DFT results

Formula; Symmetry; System; Method; Remark; Result
gas-phase dissociative ionization e⁻ + GeF4(PMe3) → GeF4 + PMe3⁺ + 2 e⁻; -; -; ωB97M-V//ωB97X-D3(BJ); not checked against measurements; thermochemical threshold E_th(0 K) 8.63 eV
elementary step Al(C2H5)F2* + * → Al(C2H5)F* + F* on Al3Ti(110) with Al termination; -; -; RPBE//rev-vdW-DF2; this method puts whole depositions too far uphill; reaction energy for separately adsorbed reactants and products 0.41 eV
Ru; P6_3/mmc, No. 194; free-standing (11-20) slab, 1.22 nm thick,, thickness of 9 atomic planes; DFT (r2SCAN); magnetic here, unlike the bulk, perhaps spuriously; "separation of atomic planes 1 and 2 from the top after relaxation 1.254 angstrom; separation of atomic planes 2 and 3 from the top after relaxation 1.344 angstrom; separation of atomic planes 3 and 4 from the top after relaxation 1.374 angstrom"
Cu; Fm-3m, No. 225; free-standing (111) slab, 3.1 nm thick,, thickness: 15 atomic layers, adsorbate: H (ordered, top side only), coverage: 9 atoms/nm²; DFT (r2SCAN); -; "separation of atomic planes 1 and 2 from the top after relaxation 2.093 angstrom; separation of atomic planes 2 and 3 from the top after relaxation 2.068 angstrom; separation of atomic planes 3 and 4 from the top after relaxation 2.070 angstrom"
P42/nmc-phase Hf0.5Zr0.5O2 whose cation sites are 6.25% Pb and whose O sites are 3.12% vacant, the vacancies compensating the dopant; -; zero external stress, random alloy modelled by one Hf15Zr15Pb2O62 SQS; DFT (LDA); "the same calculation in r2SCAN+rVV10 missed its lab check; the tetragonal cell is distorted, and is tetragonal only on average"; relative energy (polar Pca2_1 phase = 0) 1.0 meV per formula unit
gas-phase ion-pair formation e⁻ + Zn(NEt2) → Zn⁺ + NEt2⁻ + e⁻; -; -; B2GP-PLYP-D3(BJ)//ωB97X-D3(BJ); not checked against measurements; thermochemical threshold E_th(0 K) 9.11 eV
[HfF6]²⁻ anion in water; -; S = 0 state in an octahedral environment; ωB97M-V/SMD//B3LYP-D4 with no outer waters; -; "lowest Hf–F bond order (Wiberg) 0.58; WBI_max(Hf–F) 0.59"
the reaction Sc(CH3NC(CH3)NCH2)Cp2* → ScCp2* + CH3NC(CH3)NCH2* on Al/Sc-terminated Al3Sc(111); -; -; RPBE//rev-vdW-DF2; the barrier may be far too high, as the path may not begin at the reactant's lowest pose; energy barrier for the surface reaction from the adsorbed initial state 1.15 eV
gas-phase reaction Pd(PMe3)3 → Pd(PMe3)2 + PMe3; -; -; ωB97M-V//PBE0-D3(BJ); not checked against measurements; "bond dissociation energy at 298 K (as an enthalpy) 79.2 kJ mol⁻¹; G(products) − G(reactants) at 298 K and 1 bar 35 kJ mol⁻¹; G(products) − G(reactants) at 500 K and 1 bar 2 kJ mol⁻¹; G(products) − G(reactants) at 700 K and 1 bar -30 kJ mol⁻¹"
gaseous SiOCl(OH)⁻; -; doublet, anion of: chloro(hydroxo)oxosilicon; ωB97X-D3(BJ); -; "zero-point vibrational energy (ZPVE) 0.505 eV; lowest harmonic vibrational frequency 188 cm⁻¹; highest harmonic frequency 3858 cm⁻¹"
Si0.5Ge0.5(100)-(2×1) with the single dangling bond of every dimer atom passivated by H; -; "band of the bend of GeH bonded to two Ge and Si (mixed with the bend of GeH bonded to Ge and two Si; 2 modes per cell), slab model with a cell area of 1.2 nm²"; rev-vdW-DF2; one random arrangement of the alloy; intensity-weighted average harmonic wavenumber 525 cm⁻¹
interstitial H in amorphous InGaZnO4 of low density (5.24 g/cm³); -; mean over samples; HISS + transition-state theory with r2SCAN prefactors; "a learned potential made the glass; the activation energy is too high, to judge by measurements"; activation energy of the defect's diffusivity at charge +1, 100 to 400 °C 1.37 eV
gas-phase ion-pair formation e⁻ + ZnEt(OH) → ZnEt⁺ + OH⁻ + e⁻; -; -; ωB97M-V//ωB97X-D3(BJ); not checked against measurements; thermochemical threshold E_th(0 K) 9.59 eV
the reaction Al(CH3CH(CH2)CH3)2(CH3)* → Al(CH3CH(CH2)CH3)2* + CH3* on Al-terminated γ-TiAl(110); -; -; harmonic transition-state theory on rev-vdW-DF2; this method missed its lab check on barriers; "log10 of the forward rate coefficient in s⁻¹ at 200 °C 12.5; log10 of the forward rate coefficient in s⁻¹ at 300 °C 12.6; log10 of the forward rate coefficient in s⁻¹ at 400 °C 12.6; log10 of the backward rate constant in site⁻¹ s⁻¹ at 300 °C and unit coverages 9.9; log10 of the probability of reaction per surface impingement from the gas at 300 °C 0.0"
melt-quenched SiO2 thin film on CsCl-type RuAl(110); -; layer areal density 39 atoms/nm², average of 2 samples, 101 Å² in-plane cell; PBEsol + Boltzmann transport; "the same calculation in r2SCAN missed its lab check on pure metals; a learned potential made the layer"; "diffuse scattering fraction 1 - p (0 for specular scattering) 0.720; Δρ·d per surface, thick-film limit, averaged over current directions 7.82 μΩ cm nm; dρ/d(1/t) per surface in the thick-film limit, J ∥ [001] 4.49 μΩ cm nm; dρ/d(1/t) per surface in the thick-film limit, J ∥ [1-10] 11.16 μΩ cm nm"
corundum (Al2O3); -; fluorine–carbon complex (FO–CAl), charge +2, atom: C with 3 O at 1.30 to 1.31 Å, part of the defect; HSE06 ΔSCF on r2SCAN geometries; such values missed their lab check; ΔE_B(C 1s) relative to C_Al (q = +1) 0.35 eV
clean Si(111)-2×2 with adatoms; -; band of the scissor of BH2 bonded to Si (one mode per cell) at the reacting site after the step BH3(g) → BH2* + H* (at an adatom and the nearest rest atom (bare Si and bare Si)), slab model with a cell area of 1.5 nm²; r2SCAN+rVV10; the product may have lower forms; "harmonic vibrational frequency 1126 cm⁻¹; harmonic vibrational frequency upon H-to-D isotopic substitution 860 cm⁻¹"
gaseous GaMe(OMe); -; name: methoxo(methyl)gallium; ωB97M-V//ωB97X-D3(BJ); not checked against measurements; "vertical ionization energy 7.62 eV; adiabatic ionisation energy 6.56 eV; electron affinity at the fixed neutral geometry 1.02 eV; EA (adiabatic) 1.47 eV; anion VDE 1.72 eV"
α-cristobalite SiO2(101) with 4.9 single silanols per nm²; -; "reaction O-Hf(NEtMe)3* → O-Hf(NEtMe)(NMeCHMe)* + HNEtMe (hydrogen transfer between ligands; following O-H* + Hf(NEtMe)4 → O-Hf(NEtMe)3* + HNEtMe; the grafted Hf is bonded to one O and one OH of the surface), 1.63 nm² cell"; r2SCAN+rVV10; -; ZPE correction to E_a -0.13 eV
H⁻ + WF2⁺ ion-pair channel of gas-phase WHF2 under electron impact; -; -; ωB97M-V//ωB97X-D3(BJ); "not checked against measurements; a ground state's spin is unsure"; thermochemical threshold E_th(0 K) 10.40 eV
HI* dissociation to H* and I* on the Si-terminated (112) surface of tetragonal WSi2; -; -; rev-vdW-DF2; -; "length of the breaking I-H bond in the transition state 1.79 angstrom; imaginary frequency of the transition state (magnitude, rigid slab) 109 cm⁻¹; total net Bader charge of the adsorbed species in the TS geometry -0.12 e; ΔE_ZPE‡ for the forward reaction -0.05 eV"
Si dangling bond back-bonded to two Si and one O near the HfO2/Si(001) interface; -; 0.4 Å into the Si from interface 1, the upper (001) face of Si against HfO2, total charge 0, reaction: Si• + HF → Si-F + H; hybrid DFT (HSE06); "one path at one site in one model; the released atom ends up bonded, not free; an end point may not be fully relaxed; more than one step, with one saddle converged; the path dips below its start; the reactants have a lower arrangement; not checked against measurements"; forward reaction barrier 0.24 eV
NiSi2; Fm-3m; slip by 1/2[1-10] on (110), between atomic planes 1.90 Å apart; RPBE on r2SCAN geometries; not checked against measurements; unstable stacking energy, atoms relaxed only perpendicular to the fault plane 1330 mJ/m²
amorphous indium-zinc oxide (1:3 In:Zn); -; "Zn atom (bonded to 4 O; 3.27 Å from the defect) at interstitial H (charge -1; as a hydroxyl; nearest metals In at 2.4 Å, Zn at 2.5 Å, Zn at 2.6 Å, Zn at 2.8 Å and Zn at 2.9 Å)"; HSE06 on r2SCAN geometries; "such values missed their lab check; a learned potential made the glass; it may ionize in a larger cell; metals trap two of the electrons, and in HSE06 such forms are almost never as stable as charge +1; includes a lasting rearrangement of the glass"; ⁶⁷Zn quadrupole coupling constant (C_Q) 19.3 MHz
4H-SiC; -; magnesium dopant on a silicon site (MgSi), at the k site of Si, total magnetic moment 3 μ_B for q = +1 and 2 μ_B for q = 0; DD-r2SCAN; such values missed their lab check; emission linewidth at 0 K for electron capture by the +1 charge state 0.39 eV
transition state of the gas-phase reaction HfCpCl3 + cyclo[NHSiH2NHSiH2] → Hf(NHSiH2NHSiH2(cyclo[CHCHCHCHCH]))Cl3; -; "singlet path; second reactant: a molecular model of a silazane ring of two Si; surface modeled: silicon nitride"; ωB97X-D3(BJ); another of the model's groups binds in the highest saddle, which may lie too low; "magnitude of the imaginary wavenumber 90 cm⁻¹; Hf–Si distance for the extra bond between the two reactants 2.92 angstrom; bond order (Mayer) of the additional Hf···Si bonding interaction between the reactants 0.25; Hf–H distance for the extra bond between the two reactants 2.17 angstrom; bond order (Mayer) of the additional Hf···H bonding interaction between the reactants 0.24; C–Si distance for the extra bond between the two reactants 2.50 angstrom"
tungstenite (WS2); P6_3/mmc, No. 194; strontium dopant on a tungsten site (SrW); G0W0@r2SCAN + r2SCAN+rVV10 relaxation energies; "not converged with the cell's size; a lower state may be missing; a doubtful quasiparticle; not checked against measurements"; (-/2-) level relative to the valence band maximum 0.90 eV
beta-Si3N4; -; vacancy–magnesium complex (VN–MgSi), charge -2, spin 1/2, on the N site with 3 Si at a mean 1.73 Å, about Cs symmetry, nucleus: Mg with 3 N at 1.99 to 2.00 Å, part of the defect, 2.72 Å from the atom with the most spin; hybrid DFT (HSE06); -; "C_Q(²⁵Mg) 3.16 MHz; asymmetry of the EFG tensor 0.76; integrated spin magnetization in the atom's Voronoi volume 0.082 electrons; PAW-sphere s spin population of the atom -0.001 electrons; p-projected spin magnetization within the atom's PAW sphere 0.006 electrons; d-orbital spin population in the atom's PAW sphere 0.008 electrons"
bulk w-AlN; -; stress tensor σ = 0; HSE06 on r2SCAN+rVV10 geometries; not checked against measurements; calculated E_g 5.67 eV
SiGe (F-43m) with a substitutional phosphorus concentration of 1.5×10²¹ cm⁻³ (6.25% of the germanium sublattice); -; ordered alloy, neutral dopants in a periodic supercell, undoped r2SCAN lattice parameters, without SOC; TASK on r2SCAN geometries; not checked against measurements; "ratio of doped to pristine band group velocity at the Fermi level, with supercell folding corrected for 0.98; unfolded spectral weight at the Fermi level 94 %; P band character at E_F 6.9 %; fraction of the band on the replaced host atom prior to doping, at the Fermi surface 3.2 %"
Ru(0001) surface covered by disordered RuO2 with 3.8 OH/nm² (Ru native-oxide model); -; "tricarbonyl(trimethylenemethane)ruthenium adsorbed on a full inhibitor layer of bis(dimethylamino)dimethylsilane (bound by SiMe2(NMe2)2 + H* → SiC4H12N* + C2H7N; 1.9 per nm²), less one molecule per cell,, supercell area 1.57 nm², p_gas = 10 Pa"; transition-state theory on optB88-vdW//r2SCAN+rVV10; "not checked against measurements; its electronic state is in doubt; one patch of a glass that a learned potential made; with estimated vibrations"; log10 of the equilibrium fractional coverage by the intact molecule at 250 °C, ignoring reactions -4.9
MgSiO3 (amorphous); -; reaction Si-O + H2O → Si-OH + H-O of one molecule with one Si-O bond, one typical bond, r = 1.62 Å, θ(Si–O–Si) = 122°, nearest neighbors of attacked Si: 4 O, of leaving O: 2 Si; transition-state theory on r2SCAN+rVV10; "not checked against measurements; a learned potential made the glass; other bonds change too; the search is unsure in glasses with a metal; the highest of 2 saddles; includes the molecule's move from another atom, where it may react more easily; rough, as the saddle's unstable mode wasn't resolved; the attacked bond doesn't fully break; no tunnelling or back reaction"; "log10 of the rate constant in s⁻¹ from the pre-reaction complex at 400 °C 0.4; log10 of the rate constant in s⁻¹ from the pre-reaction complex at 900 °C 5.7"